Relaxed structures from a DFT study of one NH3 molecule in amorphous SiOₓ with x = 1.5 (modelled as Si44O66)

They can include metastable forms, forms that only their symmetry keeps from distorting, and reference structures, such as a clean host or a free molecule. Many lattices were held, and may come from another functional. Learned potentials proposed many of the starting structures, and made any amorphous part.

A cell of the film with one added NH3 (3 H, 1 N, 66 O and 44 Si atoms), relaxed in r2SCAN+rVV10:
114
Lattice="12.0841 -0.2065 0.1246 -0.2069 12.0452 -0.0414 0.1246 -0.0413 11.9298" pbc="T T T"
Si 6.711 8.261 0.152
O 4.511 4.875 0.313
Si 9.538 11.218 0.487
Si 4.156 3.335 0.644
Si 3.252 8.521 0.722
O 10.567 3.921 0.909
Si 8.84 8.308 1.045
Si 0.8 7.075 1.119
O 2.639 3.269 1.205
O 1.291 5.535 1.151
O 9.32 9.844 1.326
O 9.707 0.407 1.549
O 1.977 8.067 1.626
O 5.191 2.918 1.831
Si 5.254 8.774 1.813
Si 1.72 4.28 2.08
O 11.603 7.04 2.194
Si 10.861 3.332 2.427
O 5.642 10.238 2.439
O 0.405 3.423 2.507
O 9.025 7.559 2.484
Si 10.009 1.207 2.917
O 5.59 7.561 2.865
Si 10.377 7.056 3.254
O 3.604 11.728 3.303
Si 5.64 3.337 3.364
O 5.9 4.978 3.503
Si 5.105 11.192 3.609
O 8.635 1.518 3.719
O 10.898 0.239 3.879
O 6.313 0.372 3.886
Si 5.258 6.417 3.947
Si 10.234 4.929 4.112
Si 2.636 4.969 4.082
O 3.645 6.286 4.076
O 1.102 11.758 4.113
H 8.042 8.384 4.186
Si 7.119 1.76 4.253
H 8.357 9.988 4.263
O 10.784 8.092 4.431
Si 2.782 0.257 4.468
O 2.782 1.865 4.451
Si 3.776 3.115 4.801
N 7.925 9.212 4.773
H 6.922 9.413 4.821
Si 11.742 11.764 4.945
O 5.03 10.273 4.966
O 11.557 5.093 5.059
O 9.013 4.578 5.168
O 5.89 6.953 5.328
Si 0.912 4.981 5.582
O 11.296 10.366 5.593
Si 10.778 8.851 5.872
O 3.121 11.818 5.891
O 12.121 0.803 6.165
O 0.815 3.521 6.288
O 4.056 3.203 6.416
Si 4.342 10.838 6.359
O 10.326 2.688 6.459
Si 7.167 2.273 6.591
Si 9.027 3.682 6.55
O 1.236 6.112 6.672
Si 8.65 9.166 6.786
O 7.925 10.661 6.808
Si 11.814 2.209 6.883
Si 6.158 7.209 6.9
O 11.798 8.089 6.908
O 7.557 7.974 7.096
O 2.329 8.439 7.13
O 5.493 11.722 7.085
Si 1.018 7.533 7.38
O 7.837 1.093 7.552
Si 5.087 2.892 7.649
O 6.276 5.761 7.583
O 4.939 8.027 7.595
Si 3.703 9.082 7.695
Si 7.008 11.664 7.673
O 9.225 4.584 7.893
O 11.966 2.014 8.47
O 4.405 1.821 8.685
Si 5.789 4.78 8.781
O 0.919 7.171 8.95
Si 9.58 9.41 9.034
O 10.903 10.466 9.086
O 3.472 9.571 9.221
O 6.912 11.285 9.232
Si 8.706 4.771 9.427
O 7.151 4.327 9.577
Si 0.435 1.66 9.763
O 4.786 5.607 9.763
O 8.83 6.346 9.766
O 2.044 1.939 9.907
Si 3.606 1.513 10.066
O 1.189 10.631 10.112
Si -0.006 6.734 10.202
Si 9.982 7.431 10.215
Si 7.844 10.387 10.214
Si 11.842 11.207 10.191
O 3.675 -0.073 10.374
O 9.595 3.867 10.438
Si 2.786 10.502 10.355
O 11.986 4.916 10.642
O 6.82 9.266 10.823
O 11.73 2.324 11.023
Si 11.003 3.756 11.238
O 4.337 2.338 11.269
Si 4.871 6.115 11.298
O 8.418 11.37 11.393
O 0.666 7.428 11.511
O 6.351 6.732 11.572
O 3.753 7.245 11.618
O 11.084 11.092 11.641
O 3.048 9.811 11.788
O 9.905 7.559 11.867

A cell of the film with one added NH3 (3 H, 1 N, 66 O and 44 Si atoms), relaxed in r2SCAN+rVV10:
114
Lattice="12.0841 -0.2065 0.1246 -0.2069 12.0452 -0.0414 0.1246 -0.0413 11.9298" pbc="T T T"
Si 6.672 8.319 0.094
O 4.694 4.921 0.268
Si 9.603 11.225 0.446
Si 4.192 3.421 0.591
Si 3.201 8.448 0.717
O 10.502 3.822 0.85
Si 8.829 8.218 0.9
O 2.639 3.463 1.029
O 9.475 9.704 0.958
Si 0.628 7.142 1.208
O 1.061 5.579 1.273
O 1.911 8.056 1.623
O 9.707 0.2 1.702
O 5.126 2.969 1.841
Si 5.221 8.692 1.805
Si 1.654 4.278 2.022
O 0.43 3.255 2.346
O 11.446 7.199 2.257
Si 10.883 3.235 2.352
O 8.94 7.625 2.381
O 5.598 10.168 2.4
O 5.581 7.5 2.873
Si 10.005 1.148 2.968
O 3.568 11.64 3.291
Si 5.603 3.326 3.378
Si 10.151 7.078 3.351
O 5.878 4.965 3.62
Si 5.083 11.12 3.579
O 8.603 1.5 3.696
O 6.266 0.334 3.8
O 10.909 0.297 4.015
Si 2.579 4.898 4.043
Si 10.309 4.866 3.989
O 3.551 6.239 3.964
Si 5.156 6.403 3.97
Si 7.074 1.708 4.188
H 7.82 6.218 4.155
O 1.08 11.654 4.164
O 2.759 1.795 4.415
Si 2.765 0.183 4.463
H 7.871 7.809 4.539
O 10.762 8.11 4.482
N 8.389 6.934 4.606
Si 3.737 3.054 4.785
O 5.025 10.22 4.943
O 9.075 4.379 5.004
O 11.545 5.074 5.045
Si 11.747 11.728 5.029
O 5.64 6.987 5.394
Si 0.897 4.981 5.572
H 8.456 6.667 5.585
O 11.221 10.367 5.705
Si 10.736 8.833 5.917
O 3.137 11.786 5.888
O 0.161 0.949 6.129
O 0.825 3.511 6.258
Si 4.351 10.786 6.328
O 10.362 2.552 6.389
O 4.033 3.12 6.4
Si 9.06 3.54 6.412
Si 7.158 2.2 6.501
O 1.207 6.113 6.669
O 7.931 10.518 6.765
Si 11.859 2.177 6.869
Si 6.07 7.222 6.93
O 11.751 8.074 6.975
O 7.499 7.983 7.051
Si 8.7 9.106 7.127
O 5.517 11.65 7.059
O 2.304 8.436 7.167
O 7.898 1.002 7.386
Si 0.995 7.52 7.41
Si 5.101 2.831 7.609
O 6.279 5.756 7.552
Si 7.044 11.601 7.588
O 9.227 4.471 7.742
O 4.914 8.02 7.725
Si 3.68 9.088 7.72
O 11.988 2.08 8.465
O 4.457 1.767 8.68
Si 5.792 4.735 8.722
O 0.938 7.148 8.984
O 3.478 9.629 9.228
O 10.91 10.421 9.174
O 7.006 11.34 9.174
Si 8.729 4.704 9.274
Si 9.591 9.394 9.267
O 7.174 4.282 9.491
O 8.858 6.304 9.489
Si 0.486 1.684 9.724
O 4.755 5.536 9.695
O 2.093 1.959 9.876
Si 3.649 1.521 10.071
O 1.217 10.649 10.138
Si 0.006 6.702 10.23
Si 9.966 7.284 10.187
Si 11.895 11.252 10.185
O 9.643 3.869 10.322
Si 7.827 10.503 10.284
Si 2.811 10.52 10.398
O 3.696 -0.052 10.455
O 12.029 4.887 10.669
O 6.723 9.492 10.916
O 11.758 2.303 10.996
O 4.386 2.389 11.24
Si 11.01 3.724 11.195
Si 4.871 6.141 11.195
O 6.318 6.87 11.319
O 8.478 11.522 11.38
O 3.687 7.184 11.58
O 0.556 7.449 11.561
O 11.164 11.293 11.642
O 9.743 7.19 11.814
O 3.061 9.771 11.802

A cell of the film with one added NH3 (3 H, 1 N, 66 O and 44 Si atoms), relaxed in r2SCAN+rVV10:
114
Lattice="12.0841 -0.2065 0.1246 -0.2069 12.0452 -0.0414 0.1246 -0.0413 11.9298" pbc="T T T"
Si 6.745 8.277 0.149
O 4.572 4.908 0.259
Si 9.586 11.273 0.44
Si 4.145 3.404 0.658
Si 3.309 8.531 0.655
O 10.494 3.952 0.796
Si 8.867 8.303 1.003
O 2.59 3.409 1.114
Si 0.816 7.199 1.11
O 9.392 9.833 1.145
O 1.136 5.624 1.229
O 9.826 0.383 1.571
O 2.082 8.07 1.606
Si 5.268 8.788 1.786
O 5.096 3.016 1.912
Si 1.617 4.313 2.054
O 11.646 7.431 2.119
O 0.3 3.431 2.404
Si 10.745 3.432 2.36
O 5.62 10.261 2.404
O 9.033 7.639 2.466
O 5.484 7.542 2.83
Si 9.94 1.286 2.908
Si 10.446 7.132 3.167
O 3.492 11.655 3.256
O 8.457 1.436 3.542
Si 5.535 3.377 3.451
O 5.823 5.023 3.637
Si 5.016 11.173 3.578
O 6.11 0.43 3.9
O 10.834 0.465 4.002
Si 5.099 6.472 3.96
Si 2.49 4.954 4.098
Si 10.103 5.031 4.072
O 3.501 6.276 4.056
O 0.997 11.752 4.085
Si 7.03 1.75 4.232
H 8.143 6.879 4.211
Si 2.697 0.215 4.43
O 2.736 1.827 4.434
O 10.688 8.139 4.432
H 7.574 5.37 4.508
N 8.374 5.99 4.663
Si 3.661 3.108 4.845
O 4.945 10.233 4.91
Si 11.67 11.816 4.968
O 9.417 3.84 5.087
O 11.378 5.381 5.096
O 5.697 7.081 5.325
Si 0.703 5.06 5.527
O 11.142 10.425 5.577
H 8.448 6.155 5.671
Si 10.742 8.882 5.852
O 3.035 11.766 5.854
O 0.536 3.527 6.017
O 0.103 0.942 6.139
Si 4.261 10.781 6.294
O 3.991 3.123 6.456
Si 7.16 2.163 6.577
Si 9.127 3.409 6.618
O 1.103 6.035 6.745
O 7.786 10.4 6.759
Si 6.133 7.24 6.866
O 7.646 7.827 6.949
O 11.844 8.161 6.852
Si 11.891 2.147 6.967
O 10.3 2.379 7.078
O 2.411 8.28 7.064
Si 8.716 9.074 7.073
O 5.413 11.634 7.065
Si 1.011 7.521 7.345
O 7.83 0.89 7.399
O 6.21 5.746 7.457
Si 6.939 11.51 7.591
Si 5.082 2.847 7.651
O 9.177 4.655 7.695
O 5.052 8.12 7.682
Si 3.703 9.051 7.664
O 0.445 2.334 8.31
Si 5.8 4.779 8.701
O 4.421 1.838 8.758
O 0.931 7.268 8.935
O 10.93 10.51 9.053
Si 9.633 9.459 9.2
O 3.432 9.564 9.17
O 6.912 11.243 9.18
Si 8.742 4.836 9.26
O 7.196 4.389 9.469
O 8.884 6.418 9.582
O 4.823 5.617 9.699
Si 0.58 1.716 9.791
O 1.228 10.703 10.061
Si 11.891 11.286 10.135
Si 3.702 1.497 10.173
O 2.142 1.919 10.2
Si 0.055 6.773 10.194
Si 10.028 7.404 10.226
O 9.668 3.954 10.253
Si 2.815 10.517 10.32
Si 7.838 10.469 10.256
O 3.582 11.942 10.34
O 12.059 4.958 10.625
O 11.718 2.369 10.922
O 6.832 9.349 10.872
Si 11.017 3.809 11.151
Si 4.917 6.139 11.229
O 4.452 2.313 11.367
O 8.434 11.496 11.378
O 6.393 6.774 11.491
O 3.794 7.264 11.536
O 0.733 7.498 11.477
O 11.116 11.182 11.566
O 3.042 9.811 11.744
O 9.869 7.409 11.864

A cell of the film with one added NH3 (3 H, 1 N, 66 O and 44 Si atoms), relaxed in r2SCAN+rVV10:
114
Lattice="12.0841 -0.2065 0.1246 -0.2069 12.0452 -0.0414 0.1246 -0.0413 11.9298" pbc="T T T"
Si 6.742 8.279 0.143
O 4.571 4.901 0.259
Si 9.57 11.285 0.423
Si 4.139 3.397 0.654
Si 3.306 8.531 0.652
O 10.502 3.955 0.787
Si 8.863 8.323 1.001
O 2.585 3.407 1.112
Si 0.817 7.198 1.107
O 1.132 5.622 1.233
O 9.366 9.86 1.155
O 9.809 0.416 1.534
O 2.082 8.067 1.607
Si 5.265 8.795 1.781
O 5.089 3.001 1.906
Si 1.616 4.311 2.056
O 11.645 7.435 2.108
O 0.296 3.433 2.408
Si 10.743 3.438 2.352
O 5.614 10.27 2.396
O 9.034 7.652 2.461
O 5.482 7.549 2.827
Si 9.931 1.293 2.888
Si 10.448 7.138 3.16
O 3.491 11.675 3.251
Si 5.524 3.372 3.443
O 8.453 1.448 3.531
O 5.803 5.021 3.615
Si 5.011 11.179 3.574
O 6.114 0.428 3.909
Si 5.09 6.472 3.95
O 10.823 0.448 3.964
O 3.492 6.283 4.047
Si 2.488 4.955 4.1
Si 10.098 5.032 4.064
H 8.108 6.801 4.081
O 0.991 11.759 4.072
Si 7.028 1.756 4.229
Si 2.689 0.221 4.426
O 2.724 1.833 4.444
O 10.698 8.146 4.421
H 7.558 5.312 4.503
N 8.352 5.951 4.598
Si 3.659 3.11 4.849
O 4.93 10.229 4.897
Si 11.658 11.819 4.945
O 9.447 3.839 5.105
O 11.383 5.399 5.073
O 5.694 7.065 5.319
Si 0.696 5.067 5.522
H 8.433 6.197 5.591
O 11.136 10.432 5.566
Si 10.745 8.887 5.842
O 3.021 11.76 5.848
O 0.515 3.536 6.012
O 0.074 0.955 6.109
Si 4.252 10.78 6.284
O 3.998 3.124 6.456
Si 7.167 2.165 6.575
Si 9.133 3.419 6.633
O 1.09 6.037 6.746
O 7.771 10.382 6.741
O 11.851 8.173 6.843
Si 6.135 7.233 6.857
O 7.656 7.807 6.925
Si 11.884 2.15 6.964
O 5.408 11.637 7.044
O 10.298 2.392 7.119
O 2.42 8.27 7.055
Si 8.715 9.065 7.056
Si 1.012 7.526 7.338
O 7.837 0.875 7.373
O 6.204 5.744 7.458
Si 6.933 11.501 7.569
Si 5.086 2.843 7.653
O 9.169 4.673 7.7
O 5.064 8.127 7.67
Si 3.707 9.048 7.657
O 0.471 2.313 8.292
Si 5.797 4.779 8.704
O 4.42 1.832 8.755
O 0.929 7.28 8.929
O 10.924 10.517 9.036
Si 9.63 9.461 9.182
O 3.429 9.557 9.164
O 6.901 11.234 9.158
Si 8.737 4.849 9.266
O 7.193 4.397 9.476
O 8.879 6.428 9.598
O 4.818 5.616 9.7
Si 0.582 1.712 9.781
O 1.22 10.695 10.05
Si 11.884 11.283 10.125
Si 3.7 1.491 10.169
O 2.141 1.915 10.202
Si 0.056 6.778 10.189
Si 10.031 7.417 10.224
Si 7.829 10.465 10.236
O 9.665 3.962 10.251
Si 2.807 10.51 10.312
O 3.575 11.935 10.332
O 12.061 4.961 10.612
O 11.714 2.372 10.9
O 6.828 9.343 10.858
Si 11.019 3.813 11.14
Si 4.915 6.135 11.231
O 4.449 2.307 11.363
O 8.422 11.498 11.355
O 6.39 6.771 11.496
O 3.792 7.259 11.539
O 0.742 7.493 11.473
O 11.101 11.173 11.553
O 3.032 9.805 11.737
O 9.882 7.449 11.861

A cell of the film with one added NH3 (3 H, 1 N, 66 O and 44 Si atoms), relaxed in r2SCAN+rVV10:
114
Lattice="12.0841 -0.2065 0.1246 -0.2069 12.0452 -0.0414 0.1246 -0.0413 11.9298" pbc="T T T"
O 9.633 7.369 0.098
Si 6.693 8.406 0.223
O 4.757 4.921 0.318
Si 9.621 11.319 0.526
Si 4.163 3.456 0.655
Si 3.245 8.534 0.763
O 10.586 3.909 0.926
O 2.616 3.608 1.086
Si 8.822 8.36 1.114
O 9.462 9.848 1.173
Si 0.696 7.254 1.266
O 1.016 5.681 1.401
H 8.717 5.203 1.598
O 9.775 0.393 1.694
O 1.98 8.136 1.702
O 5.051 2.95 1.919
Si 5.214 8.801 1.884
Si 1.672 4.397 2.139
O 11.529 7.439 2.31
H 8.062 3.921 2.384
O 0.466 3.367 2.5
Si 10.927 3.375 2.471
N 8.406 4.875 2.514
O 5.573 10.272 2.492
O 8.944 7.761 2.617
H 7.604 5.433 2.809
O 5.504 7.549 2.897
Si 10.004 1.295 3.01
Si 10.3 7.201 3.362
O 3.567 11.787 3.397
Si 5.491 3.353 3.458
O 5.745 5.003 3.599
O 8.558 1.669 3.654
Si 5.069 11.219 3.68
O 6.29 0.398 3.929
Si 10.088 4.989 3.972
Si 5.145 6.468 4.031
O 10.846 0.393 4.066
Si 2.538 5.032 4.183
O 3.538 6.358 4.192
O 1.05 11.768 4.216
Si 7.057 1.808 4.267
Si 2.733 0.278 4.569
O 2.695 1.888 4.578
O 10.652 8.111 4.651
Si 3.661 3.159 4.916
O 4.985 10.293 5.018
Si 11.91 -0.216 5.106
O 8.954 4.561 5.134
O 11.398 5.144 5.055
O 5.819 6.997 5.384
Si 0.735 5.076 5.597
O 11.193 10.446 5.694
Si 10.724 8.937 6.029
O 3.087 11.831 5.986
O 0.079 1.031 6.185
O 0.747 3.593 6.272
Si 4.315 10.836 6.411
O 10.295 2.669 6.458
O 4.028 3.228 6.513
Si 9.022 3.7 6.518
Si 7.171 2.283 6.59
O 1.03 6.161 6.749
Si 11.792 2.268 6.917
Si 6.178 7.236 6.931
O 7.875 10.523 6.888
O 7.626 7.934 7.047
O 11.805 8.248 7.058
O 2.374 8.36 7.21
Si 8.71 9.138 7.208
O 5.478 11.695 7.158
O 7.88 1.034 7.427
Si 0.981 7.583 7.475
O 6.302 5.782 7.605
Si 5.112 2.905 7.698
O 5.018 8.085 7.689
Si 3.722 9.079 7.749
Si 7.012 11.646 7.675
O 9.24 4.59 7.873
O 11.956 2.155 8.514
O 4.472 1.829 8.754
Si 5.822 4.805 8.808
O 0.902 7.251 9.057
O 10.891 10.473 9.207
O 3.491 9.604 9.265
O 6.997 11.417 9.271
Si 8.745 4.785 9.405
Si 9.581 9.438 9.358
O 7.191 4.347 9.599
O 8.854 6.372 9.715
Si 0.469 1.731 9.755
O 4.824 5.657 9.78
O 2.081 1.978 9.89
Si 3.634 1.548 10.114
O 1.217 10.689 10.126
Si 11.888 11.29 10.215
Si 0.01 6.779 10.316
O 3.697 -0.036 10.449
O 9.665 3.932 10.437
Si 9.962 7.371 10.384
Si 2.808 10.538 10.395
Si 7.833 10.567 10.361
O 12.063 4.959 10.731
O 6.752 9.528 10.995
O 11.785 2.357 11.053
O 4.321 2.399 11.324
Si 11.059 3.785 11.269
Si 4.938 6.188 11.306
O 6.382 6.913 11.506
O 8.48 11.576 11.469
O 0.616 7.529 11.625
O 3.745 7.223 11.691
O 11.168 11.284 11.682
O 3.041 9.814 11.815

A cell of the film with one added NH3 (3 H, 1 N, 66 O and 44 Si atoms), relaxed in r2SCAN+rVV10:
114
Lattice="12.1691 0.0529 -0.1121 0.053 12.0625 -0.1557 -0.1116 -0.1557 11.8774" pbc="T T T"
Si 7.685 4.595 -0.095
O 0.725 0.721 0.026
O 2.285 6.08 0.071
O 2.785 11.154 0.278
O 3.129 1.66 0.598
O 5.546 7.324 0.737
Si 1.87 7.526 0.683
O 0.261 7.7 0.778
O 8.72 10.961 0.802
Si 2.067 0.503 0.934
Si 11.3 6.606 1.002
O 6.858 0.902 1.189
O 7.666 4.859 1.499
O 12.127 5.328 1.603
Si 7.873 11.909 1.794
O 10.208 7.135 2.075
O 2.478 7.675 2.191
Si 5.49 7.048 2.352
O 1.753 0.501 2.503
O 6.923 10.896 2.621
O 8.884 0.678 2.82
O 2.436 5.114 2.855
Si 7.301 5.631 2.893
Si 3.305 6.505 3.014
O 8.326 8.654 3.022
Si 0.798 5.058 3.09
O 5.694 8.542 3.051
H 3.444 10.688 3.233
Si 9.08 7.21 3.259
O 10.795 2.476 3.437
Si 6.986 9.476 3.394
H 2.032 9.903 3.513
N 2.639 10.648 3.863
Si 9.812 1.289 3.974
O 6.883 4.495 4.009
O 0.514 6.42 3.956
Si 12.113 3.248 4.067
Si 1.77 0.604 4.162
O 1.173 2.186 4.317
O 10.723 0.093 4.602
O 3.427 6.842 4.602
H 2.989 10.33 4.768
O 3.205 0.904 4.905
O 5.147 2.651 4.969
O 7.019 9.843 4.961
O 8.784 1.892 5.066
O 0.727 8.751 5.233
Si 6.071 3.946 5.309
Si 10.088 7.122 5.382
Si 0.24 7.185 5.351
Si 0.029 11.961 5.379
O 5.584 0.035 5.474
O 11.637 3.841 5.515
Si 4.562 1.29 5.646
O 5.148 5.171 5.851
O 9.687 5.617 5.929
Si 4.22 6.505 5.994
Si 6.36 10.835 6.074
O 5.174 7.787 6.314
O 9.463 8.291 6.348
O 7.116 3.417 6.434
Si 0.512 9.924 6.368
Si 8.401 2.431 6.538
O 1.11 6.483 6.525
Si 10.588 4.438 6.588
O 11.967 0.969 6.716
O 9.616 3.286 7.149
O 1.95 10.201 7.109
Si 5.147 9.168 7.249
O 4.395 1.464 7.266
O 11.642 9.401 7.379
O 9.366 10.74 7.372
O 8.166 1.169 7.514
Si 2.423 6.516 7.498
Si 10.029 9.256 7.543
Si 7.981 11.627 7.561
O 11.406 5.037 7.837
O 3.074 3.541 8.116
Si 2.98 9.446 8.138
O 1.997 1.102 8.221
Si 0.387 1.192 8.302
O 2.416 7.925 8.347
Si 3.344 1.969 8.387
O -0.072 2.627 8.861
Si 2.323 4.754 8.972
Si 0.067 4.219 9.12
O 12.012 0.147 9.234
O 7.741 8.044 9.158
Si 6.245 8.681 9.241
Si 9.327 8.226 9.5
O 2.98 10.155 9.61
O 9.97 6.778 9.808
Si 7.377 11.352 9.804
O 3.84 1.794 9.916
O 5.328 7.604 10.032
O 6.32 10.098 10.052
O 6.59 0.651 10.442
O 11.525 4.693 10.394
Si 12.033 11.705 10.607
O 9.5 9.143 10.842
O 0.597 10.2 10.762
Si 10.318 5.641 10.924
Si 3.333 5.204 11.034
O 6.536 5.411 11.003
Si 2.184 9.952 11.013
O 10.504 11.592 11.066
O 9.032 4.697 11.17
Si 5.287 6.446 11.163
Si 9.152 10.709 11.166
Si 4.082 2.198 11.483
O 7.223 2.892 11.553
O 2.407 8.466 11.576
Si 6.303 1.578 11.743
O 3.84 3.792 11.7

A cell of the film with one added NH3 (3 H, 1 N, 66 O and 44 Si atoms), relaxed in r2SCAN+rVV10:
114
Lattice="12.1691 0.0529 -0.1121 0.053 12.0625 -0.1557 -0.1116 -0.1557 11.8774" pbc="T T T"
Si 7.676 4.621 -0.098
O 2.217 6.044 0.094
O 0.8 0.658 0.16
O 2.839 11.043 0.315
O 3.247 1.537 0.656
H 1.3 3.946 0.695
O 5.542 7.327 0.74
Si 1.846 7.531 0.677
O 0.247 7.785 0.742
O 8.687 10.92 0.808
Si 2.176 0.38 1.014
Si 11.23 6.753 0.971
O 6.909 0.932 1.202
H 0.457 2.759 1.445
O 7.635 4.888 1.492
N 1.202 3.444 1.579
O 11.964 5.473 1.616
H 2.083 2.965 1.756
Si 7.898 11.913 1.807
O 10.106 7.313 1.983
O 2.465 7.716 2.164
Si 5.461 7.094 2.366
O 1.88 0.418 2.612
O 6.935 10.957 2.677
O 8.956 0.669 2.798
O 2.487 5.171 2.837
Si 0.818 4.961 2.929
Si 7.265 5.657 2.891
Si 3.284 6.582 3.034
O 5.673 8.595 3.033
O 8.289 8.697 3.07
Si 9.056 7.259 3.237
O 10.894 2.42 3.446
Si 6.951 9.519 3.419
O 0.584 6.358 3.892
Si 9.863 1.267 3.975
O 6.811 4.484 3.967
Si 12.093 3.349 4.116
Si 1.734 0.812 4.213
O 1.26 2.362 4.36
O 10.753 0.058 4.612
O 3.425 6.907 4.624
O 3.19 0.733 4.924
O 5.027 2.637 4.938
O 6.981 9.846 4.994
O 8.844 1.904 5.054
O 0.799 8.7 5.214
Si 5.994 3.92 5.259
Si 0.296 7.13 5.262
Si 10.136 7.133 5.32
Si 0.053 11.923 5.387
O 5.615 0.065 5.519
O 11.587 3.796 5.591
Si 4.532 1.257 5.656
O 5.097 5.148 5.832
O 9.69 5.646 5.894
Si 4.209 6.51 6
Si 6.34 10.831 6.113
O 9.519 8.312 6.286
Si 0.584 9.881 6.317
O 7.045 3.345 6.355
O 5.204 7.749 6.36
Si 8.373 2.428 6.508
O 1.094 6.426 6.499
Si 10.531 4.467 6.615
O 11.979 0.882 6.763
O 1.976 10.211 7.11
O 9.515 3.347 7.165
O 4.34 1.462 7.266
Si 5.149 9.146 7.271
O 11.67 9.443 7.33
O 9.38 10.754 7.335
O 8.164 1.163 7.484
Si 2.397 6.504 7.481
Si 10.061 9.274 7.489
Si 7.991 11.622 7.56
O 11.345 5.058 7.868
Si 2.984 9.426 8.13
O 3.058 3.529 8.168
O 1.974 1.098 8.285
Si 0.366 1.181 8.35
O 2.374 7.919 8.324
Si 3.327 1.958 8.421
O 12.055 2.692 8.72
Si 2.291 4.76 8.983
Si 0.026 4.228 9.127
O 7.76 8.047 9.156
Si 6.261 8.68 9.257
O 12.002 0.204 9.355
Si 9.353 8.249 9.452
O 2.997 10.136 9.605
O 10.006 6.801 9.737
Si 7.42 11.355 9.815
O 3.854 1.754 9.94
O 5.339 7.598 10.043
O 6.367 10.097 10.069
O 11.502 4.691 10.421
O 6.622 0.652 10.456
Si 12.069 11.694 10.703
O 9.548 9.159 10.802
O 0.631 10.194 10.784
Si 10.31 5.705 10.905
O 6.469 5.367 10.998
Si 2.215 9.897 11.005
Si 3.292 5.196 11.054
O 9.005 4.787 11.16
Si 5.26 6.445 11.177
Si 9.185 10.706 11.192
O 10.551 11.584 11.203
Si 4.115 2.17 11.498
O 7.285 2.901 11.548
O 2.421 8.389 11.504
Si 6.358 1.595 11.748
O 3.728 3.744 11.718

A cell of the film with one added NH3 (3 H, 1 N, 66 O and 44 Si atoms), relaxed in r2SCAN+rVV10:
114
Lattice="12.1691 0.0529 -0.1121 0.053 12.0625 -0.1557 -0.1116 -0.1557 11.8774" pbc="T T T"
Si 7.683 4.581 -0.108
O 0.737 0.714 0.128
O 2.271 6.06 0.066
O 2.8 11.127 0.306
O 3.134 1.623 0.664
O 5.547 7.324 0.72
Si 1.848 7.511 0.666
O 0.232 7.649 0.744
O 8.727 10.952 0.816
Si 2.084 0.446 1.019
Si 11.27 6.566 0.99
O 6.887 0.915 1.224
H 11.477 9.7 1.354
O 7.706 4.871 1.483
O 12.107 5.3 1.602
N 12.055 10.396 1.826
Si 7.897 11.91 1.814
O 10.189 7.11 2.066
O 2.45 7.665 2.17
Si 5.485 7.051 2.335
H 11.415 11.002 2.34
O 1.863 0.474 2.627
H 0.417 9.821 2.638
O 6.954 10.906 2.653
O 8.936 0.67 2.829
O 2.421 5.125 2.862
Si 7.282 5.612 2.88
Si 3.297 6.523 3
O 5.715 8.531 3.042
O 8.334 8.652 3.015
Si 0.788 5.104 3.088
Si 9.071 7.203 3.263
O 10.899 2.427 3.448
Si 6.992 9.472 3.399
O 0.495 6.474 3.928
Si 9.866 1.276 3.985
O 6.818 4.442 3.951
Si 12.102 3.338 4.105
Si 1.748 0.842 4.214
O 1.274 2.393 4.403
O 10.766 0.061 4.599
O 3.43 6.846 4.589
O 3.195 0.738 4.943
O 5.049 2.623 4.97
O 7.031 9.824 4.97
O 8.868 1.916 5.077
O 0.787 8.757 5.247
Si 6.014 3.908 5.266
Si 0.255 7.208 5.348
Si 10.094 7.165 5.382
Si 0.068 11.959 5.389
O 5.629 0.043 5.503
O 11.565 3.869 5.541
Si 4.548 1.236 5.672
O 5.13 5.152 5.822
O 9.66 5.678 5.955
Si 4.221 6.501 5.977
Si 6.375 10.813 6.087
O 5.19 7.766 6.314
O 9.486 8.351 6.336
O 7.075 3.365 6.367
Si 0.587 9.933 6.367
Si 8.394 2.438 6.53
O 1.116 6.457 6.5
Si 10.535 4.49 6.625
O 11.968 0.941 6.737
O 9.546 3.352 7.182
Si 5.161 9.148 7.249
O 1.983 10.23 7.156
O 4.37 1.425 7.287
O 11.67 9.456 7.357
O 9.39 10.773 7.408
O 8.166 1.172 7.5
Si 2.429 6.509 7.48
Si 10.064 9.291 7.546
Si 7.987 11.631 7.574
O 11.382 5.086 7.853
O 3.09 3.521 8.141
O 1.978 1.104 8.245
Si 3.006 9.438 8.158
Si 0.372 1.204 8.329
O 2.412 7.92 8.325
Si 3.337 1.946 8.421
O 12.078 2.72 8.685
Si 2.331 4.752 8.966
Si 0.067 4.245 9.107
O 7.774 8.045 9.152
Si 6.268 8.663 9.233
O 11.991 0.231 9.318
Si 9.358 8.237 9.498
O 3.025 10.127 9.638
O 9.992 6.787 9.811
Si 7.377 11.347 9.818
O 3.82 1.756 9.953
O 5.35 7.575 10.011
O 6.34 10.076 10.053
O 11.53 4.686 10.393
O 6.568 0.627 10.479
O 0.621 10.233 10.717
Si 12.046 11.728 10.677
O 9.524 9.154 10.845
Si 10.304 5.621 10.906
Si 3.323 5.184 11.039
O 6.519 5.384 11.001
Si 2.189 9.95 11.025
O 9.014 4.674 11.112
O 10.509 11.605 11.111
Si 5.28 6.432 11.155
Si 9.162 10.717 11.176
Si 4.06 2.167 11.524
O 7.212 2.878 11.563
O 2.372 8.445 11.552
O 3.805 3.766 11.709
Si 6.293 1.565 11.774
